Simulation summary

K2Th2O5 (C2/m) / r2SCAN meta-GGA / ΔEf: -3.10 eV/atom
K3SbO4(10-1) (P2/c, No. 13) / r2SCAN+rVV10 / VBM depth below vacuum: 4.18 eV